Simulation summary

formula & symmetry & system & functional & remark & result \\
\hline
polar orthorhombic HfO$_{2}$ & Pca2$_{1}$ & C on the O site, O site type: 4 × Hf at mean 2.18 Å, spin polarization 0 μB at q = +4 and 1 μB at q = +3, metastable minimum used for q = +3 & HSE06 & it has rearranged away from the named sites; from an extrapolated curve; such values missed their lab check & relaxation energy (charge +3, from the geometry of charge +4) 1.31 eV; Huang Rhys factor (charge +3, from the geometry of charge +4) 61 \\
Mo & Im-3m & cleavage through a sheet of Ru on Mo sites in the (100) plane, 2.52 Ru per nm² or 1 per 4 primitive cells of the plane, neutral cell, cut between atomic planes 1.58 Å apart, with Ru in the crystal before cleaving & r²SCAN & r2SCAN probably overstates the clean faces' magnetism & Bader charge of Ru -0.85 e; shortest Ru-Mo distance 2.746 Å; expansion normal to the sheet -0.02 Å \\
thermal ALD of Rh on Rh(100) using Rh(CH$_{2}$CHCH$_{2}$)(CO)$_{2}$ and O$_{2}$ & - & doses: 10 Pa for 2 s then 100 Pa for 10 s, with 5 s purges & a mean-field microkinetic model on RPBE//rev-vdW-DF2 (worse than guessing on published processes) & this model missed its lab check; the model has no sink for the precursor's carbon, so any that stays limits growth; saturation is unsure, as dense layers rebuild the surface & lowest temperature of the ALD window (scanned from 50 to 400 °C) 100 °C \\
reaction Pt(CH3)3(Cp)* → Pt(CH2)(CH3)2(Cp)* + H* on Si-terminated PtSi(011) (axes b < a < c) precovered with 5.7 Cl per nm² & - & slab cell with a surface area of 1.58 nm² & RPBE//rev-vdW-DF2 & the surface itself rearranges; the layer rearranges into a higher form than its reference, and a lower one may exist; it binds differently on the clean surface & energy of the transition state less that on the clean surface, both relative to the gas 2.71 eV \\
reaction TiCpCl3* → TiCpCl2* + Cl* on Al-terminated γ-TiAl(110) precovered with 3.7 CH3CH(CH2)CH3 per nm² & - & slab cell with a surface area of 1.37 nm² & harmonic transition-state theory on rev-vdW-DF2 & this method missed its lab check on clean surfaces' barriers; the barrier may be too high, as the path starts above the reactants' lowest state; the surface itself rearranges; the layer rearranges into a higher form than its reference, and a lower one may exist; may include a further rebuilding of the surface; may be too fast, as any rise to the separated fragments isn't counted & log10 of the reaction probability per collision from the gas (300 °C, if the layer doesn't block it) -6.8 \\
amorphous mixed oxide of indium, gallium and zinc in the atomic proportions 3:2:1 & - & O atom (neighbours Ga at 1.86 Å (which has 4 O), In at 2.19 Å (6 O), In at 2.36 Å (6 O), In at 2.54 Å (6 O)), sample 8, generated by quenching, no defect introduced, smeared by 1 eV, energy axis anchored to the peak position measured for ZnO & r²SCAN with half a core hole & not checked against measurements; a learned potential made the glass & peak cross-section of the O K-edge absorption (1st of 3 peaks) 0.93 Mb; peak cross-section of the O K-edge absorption (2nd of 3 peaks) 1.30 Mb; peak cross-section of the O K-edge absorption (3rd of 3 peaks) 0.46 Mb \\
Ga DB (As_2O back-bonded) near Al$_{2}$O$_{3}$/In$_{0.5}$Ga$_{0.5}$As(001) with cation termination & - & 0.5 Å into the In0.5Ga0.5As from interface 1, the upper cation-terminated (001) face of In0.5Ga0.5As against Al2O3, total charge 0, reaction: among the atoms of Ga• + NH3, a step that breaks N-H and forms Ga-H and Al-O & RPBE & one path at one site in one model; a more direct path may be much lower; not checked against measurements & forward barrier 1.49 eV \\
amorphous mixed oxide of indium, gallium and zinc in the atomic proportions 2:3:1 & - & O atom (bonded to 2 Ga and 1 Zn at 1.82 to 1.94 Å), quenched, defect-free, sample ID 3 & LAK on r²SCAN geometries & such values missed their lab check; a learned potential made the glass; the sign means little, as η is near 1 & quadrupole coupling C_Q of ¹⁷O -4.18 MHz \\
O vacancy near the SiO$_{2}$/Si(001) interface (model 3) & - & at a depth of 4.2 Å in amorphous SiO$_{2}$ from interface 1, 2-fold coordinated by Si & TASK & one site in one model; the same calculation in HSE06 missed its lab check & effective correlation energy U (charge +1) -1.95 eV \\
amorphous In-Ga oxide (In:Ga = 3:1) & - & O atom (bonded to 3 In; 3.42 Å from the defect) at interstitial H (charge -1; as a hydroxyl; nearest metals Ga at 2.7 Å, Ga at 2.7 Å, In at 2.8 Å, In at 2.8 Å and Ga at 3.2 Å) & r²SCAN & not checked against measurements; a learned potential made the glass; metals trap two of the electrons, and in HSE06 such forms are almost never as stable as charge +1; includes a lasting rearrangement of the glass; without the cell's charged background, about 0.2 eV higher per unit of positive charge; with the core hole its sign may differ & initial-state O 1s binding-energy shift (relative to its element's mean in the defect-free film) -0.16 eV; initial-state O 1s binding-energy shift (relative to the same atom without the defect) 0.20 eV \\
gas-phase protolysis Ti(N(CH3)2)2Cl2 + CH3OH → Ti(N(CH3)2)(CH3O)Cl2 + HN(CH3)2 & - & - & PBE0-D3(BJ)//ωB97X-D3(BJ) & the same calculation in ωB97M-V missed its lab check on activation energies & activation enthalpy at 298 K (from separated reactants, singlet path) -9.0 kJ/mol \\
H transfer to the surface (SiHCl$_{3}$* → SiCl$_{3}$* + H*) on the Si-terminated (112) slab of tetragonal MoSi$_{2}$ with a preadsorbed I layer of 5.6 atoms nm⁻² & - & slab cell with a surface area of 1.24 nm² & r²SCAN+rVV10//rev-vdW-DF2 & the same calculation in rev-vdW-DF2 missed its lab check on clean surfaces' barriers; the surface itself rearranges; the barrier may be too high, as the path starts above the reactants' lowest state; the layer rearranges into a higher form than its reference, and a lower one may exist; the search may have missed a lower arrangement of the layer & activation barrier from the adsorbed reactant 2.41 eV \\
gas-phase dissociation Cr(CO)4(NMe3)⁺ → Cr(CO)4⁺ + NMe3 & - & - & ωB97M-V//ωB97X-D3(BJ) & not checked against measurements; far from the other functionals; the double hybrid and the other functionals disagree; a ground state's spin is unsure & dissociation energy at 0 K 1.36 eV \\
gaseous SiMe2(SMe) & - & name: (methanethiolato)dimethylsilicon & binary-encounter-Bethe (BEB) theory on G0W0 levels//ωB97X-D3(BJ) & not checked against measurements & total electron-impact ionization cross section at 8 eV 0.108 Å²; total electron-impact ionization cross section at 10 eV 0.615 Å²; total electron-impact ionization cross section at 12 eV 1.60 Å²; total electron-impact ionization cross section at 15 eV 3.60 Å²; total electron-impact ionization cross section at 20 eV 7.86 Å²; total electron-impact ionization cross section at 30 eV 13.4 Å² \\
cubic In$_{2}$O$_{3}$ & - & Mg on the In site adjacent to Mg on the In site, most stable configuration of each charge state & DD-r²SCAN & not checked against measurements & lowest principal value of the elastic dipole (positive if it expands the crystal) (charge 0) -13.1 eV; middle principal value of the elastic dipole (positive if it expands the crystal) (charge 0) -8.1 eV; highest principal value of the elastic dipole (positive if it expands the crystal) (charge 0) -4.3 eV \\
O vacancy occupied by a single H atom in amorphous In-Ga-Sn-O (In:Ga:Sn = 4:1:1) & - & - & DD-PBE0 & a learned potential made the glass; not checked against measurements; some of its traps are shallow in r2SCAN, and may ionise in a larger cell; leaves out sites that trap nothing; at some sites another trap is over 1 eV lower & standard deviation over sites of the transition level (+1/-1) 0.28 eV; standard deviation over sites of the transition level (+1/-1, after any downhill hop at each charge) 0.41 eV \\
Si0.5Ge0.5(100), with OH on each dimer's Si and H on its Ge, on alternate sides of the row & - & surface O atom (bonded to H, and to Al of the adsorbate; accepting an H bond from O; 1.0 Å above the adsorbate-free surface's top heavy atom) beside reacted AlMe2(OiPr) (turned into C5H14AlO2 (with OH from the slab, on Si)), coverage 0.82 per nm² & HSE06 ΔSCF on r²SCAN+rVV10 geometries & its lab check passed, but had no case like this; one random arrangement of the alloy; other products may be lower & core-level O 1s binding energy (from the vacuum level of the adsorbate-free surface, calibrated to one measured line) 535.58 eV \\
TiN/Al$_{0.67}$Sc$_{0.33}$N/TiN stack in short circuit ((0001)-oriented wurtzite film, Ti-terminated (111) electrodes) & - & 8 cation planes thick, ordered alloy with zigzag chains of the rarer cation, rock-salt TiN strained to fit the film, single domain, with 1/3 F added for each outermost cation at its top interface, polarized away from the top interface, planes counted from the interface that the polarization points away from & r²SCAN+rVV10 & not checked against measurements; the electrode is strained by up to 5.6%; an interface reacted & mean cation Bader charge in cation plane 7 2.22 e; mean cation Bader charge in cation plane 8 1.74 e \\
cubic CaF$_{2}$ & Fm$\bar{3}$m & O on the F site adjacent to the F self-interstitial, charge -1, C3v symmetry, local vibrational mode: the highest of 3, shared by the defect's O and F & r²SCAN & - & share of the mode's kinetic energy (on the defect's O) 0.65; share of the mode's kinetic energy (on the defect's F) 0.17; share of the mode's kinetic energy (on a Ca 2.32 Å from the defect's O) 0.03; angle of the motion from a ⟨111⟩ direction (for the defect's O) 0 degrees \\
a single S adatom on Al(100) & - & - & r²SCAN+rVV10 & not checked against measurements & adsorption energy from the free atom (negative if bound) -4.848 eV \\
wurtzite AlN & P6$_{3}$mc & Zr on the Al site adjacent to the N self-interstitial, charge -1, spin 1/2, about C1 symmetry, nucleus: Al with 5 N at 1.93 to 2.01 Å, 3.76 Å from the atom with the most spin & r²SCAN on HSE06 geometries & this charge is never the stable one; the isotropic part lacks core polarization & isotropic ²⁷Al hyperfine coupling a 10.5 MHz; axial ²⁷Al hyperfine coupling b (A∥ = a + 2b) 4.58 MHz \\
rutile SnO$_{2}$, clean (110) surface & - & ordered monolayer of the phosphonic acid C4H11O3P (R-PO(OH)2 → RPO3H* + H*, R = butyl, H* on a surface anion) & BEEF-vdW on rev-vdW-DF2 geometries & not checked against measurements; sensitive to the slab's thickness; a small difference, which magnifies errors; at one density or more, a proton has passed between the heads, so the equation gives their average form; at one density or more, protons moved, so the layer isn't quite the equation's product & reaction energy per added molecule (on going from 2.33 to 3.11 per nm², negative if favourable) -1.9 eV \\
Al(N(CH3)2)2(acac) adsorbed on Al/Cu-terminated θ-CuAl2(101) & - & acac: acetylacetonate & r²SCAN+rVV10//rev-vdW-DF2 & the same calculation in rev-vdW-DF2 missed its lab check & adsorption energy (negative if bound) -2.56 eV; formation energy (against Al(s), CH4(g), H2O(g), NH3(g) and H2(g)) 5.33 eV \\
α-cristobalite SiO2(101) with 4.9 single silanols per nm² & - & reaction O-Si(SiCl3)Cl2* + H2O → O-SiCl2(OH)* + SiHCl3 (co-reactant's ligand exchange; following O-H* + Si2Cl6 → O-Si(SiCl3)Cl2* + HCl; the grafted Si is bonded to one O of the surface; SiCl3 = trichlorosilyl), 1.63 nm² cell & transition-state theory on HSE06-D3(BJ)//r²SCAN+rVV10 with a ωB97M-V cluster correction & r2SCAN+rVV10 missed its lab check on barriers; a higher saddle may lie on the way; other bonds change too & log10 of the rate of crossing the barrier in s⁻¹ (from the gas at 1 Torr, per free site, 100 °C) -12.9; log10 of the rate of crossing the barrier in s⁻¹ (from the gas at 1 Torr, per free site, 200 °C) -9.8; log10 of the rate of crossing the barrier in s⁻¹ (from the gas at 1 Torr, per free site, 300 °C) -7.8; log10 of the rate of crossing the barrier in s⁻¹ (from the gas at 1 Torr, per free site, 400 °C) -6.4; log10 of the rate constant of crossing the barrier in s⁻¹ (from the adsorbed state, 100 °C) -10.5; log10 of the rate constant of crossing the barrier in s⁻¹ (from the adsorbed state, 200 °C) -5.7 \\